DFT results

α-cristobalite SiO2 (P41212) was studied in r²SCAN (remark: doubtful: it includes the strain energy of another functional's geometry), where its relative energy E_rel (reference: C2221 structure) equals -0.63 meV/atom.